First-principles data

ScTiAu4Ga2 [P4/mmm, tetragonal] was studied in r2SCAN, where its states at the Fermi level equals 0.31 per eV per atom.
CuNi2IrO6 [R3, rhombohedral] was studied in r2SCAN+U, where its states at Fermi level with spin-orbit coupling equals 0.22 per eV per atom.